Computed values

1. silver beryllium tin selenide (Ag2BeSnSe4) (space group I-4): r²SCAN enthalpy of formation -0.45 eV/atom
2. silicon monotelluride (space group Cmcm): r2SCAN+rVV10 enthalpy of formation 0.04 eV/atom
3. Na5AgO4F2 (space group C2/m), no spin: r²SCAN enthalpy of formation -1.45 eV/atom
4. manganese carbide (Mn3C2) (space group R-3c): r²SCAN enthalpy of formation -0.01 eV/atom